First-principles data

| formula | system | theory | smallest bond length d(Ga–N) [angstrom] | length of the longest gallium–nitrogen bond [angstrom] | bond length between surface Ga and adsorbate Co [angstrom] |
|---|---|---|---|---|---|
| bare GaN(10-10) | surface Ga atom (bonded to 3 N, and to Co of the adsorbate; 0.1 Å above the adsorbate-free surface's top heavy atom) beside intact adsorbed CoCp(CO)2, coverage 1.01 per nm² | r2SCAN+rVV10 | 1.94 | 2.00 | 2.44 |